{"compound": "Co2 F6 Zn1(1 0 0) surface", "space_group": "P42/mnm", "method": "DFT-r2SCAN", "surface energy σ [J/m2]": 0.73}